MgV2S4 (Imm2), at p = 4 GPa
functional: PBEsol
Debye temperature from elastic constants: 433.2 K